First-principles data

Ga₂In₃P₂Sb₃ (space group R3m, #160) by GGA-PBEsol => heat of formation -0.07 eV/atom
PtRhW (space group I4mm, #107) by GGA-PBEsol => heat of formation -0.26 eV/atom
RuTi₃W₂ (space group P4/mmm, #123) by HSE06 hybrid DFT => heat of formation -0.22 eV/atom
Co₅NiTi (space group P4/mmm, #123) by r2SCAN meta-GGA (remark: doubtful) => heat of formation 0.16 eV/atom
N₂TiW (space group P6̄m2, #187) by HSE06 hybrid DFT (remark: doubtful: it includes the strain energy of another functional's geometry) => heat of formation -0.81 eV/atom
FH₄K₅ (space group C2/m, #12) by DFT-LDA (remark: doubtful: it includes the strain energy of another functional's geometry) => heat of formation -0.93 eV/atom
CoGe₂ (space group I4/mcm, #140) by LAK (remark: doubtful: it includes the strain energy of another functional's geometry) => heat of formation 0.25 eV/atom
BrClISc (space group C2, #5) by rVV10 => heat of formation -1.99 eV/atom